First-principles data

LuZn3PAs2 (P-6m2, hexagonal), +1% [0001] uniaxial strain by PBE0@PBE => computed band gap 2.22 eV